First-principles data

compound, symmetry, case, functional, remark, result, observed
cubic Hf3N4, I-43d, "+3% uniaxial strain along [110], other dimensions held", LDA, -, calculated direct band gap 0.917 eV, "unstrained Hf3N4 (cubic (c-Hf3N4), I-43d): band gap = 1.8 eV"
InAl2PBi2, P3m1, -, PET-MAD-S 1.6 (machine-learned potential), -, shear modulus (VRH average) 23.78 GPa; VRH Young's modulus 61.39 GPa; c11 78.14 GPa; c12 31.88 GPa; c13 30.99 GPa; c33 97.94 GPa, -
Lu3C2, P-3m1, -, r²SCAN+SOC, -, formation energy per atom -0.56 eV/atom, -
CdTlF6, R-3, -, r2SCAN, doubtful, lattice constant a 5.565 angstrom; c 14.95 angstrom, -